Calculations on a Si atom (bonded to 3 C and N) of intact adsorbed SiMe3(NMe2) on F-covered Si(100)-p(2×1) with all dimers doubly occupied (one F per dimer Si) (adsorbate coverage of 0.85 per nm²) with PBEsol ΔSCF on r2SCAN+rVV10 geometries (remark: its lab check passed, but had no case like this) yield a Si 2p3/2 core ionization energy (relative to the vacuum level of the surface with no adsorbate, calibrated using one experimental peak) of 107.17 eV and a binding energy offset of the silicon 2p3/2 photoemission peak from the substrate's own peak of 1.53 eV.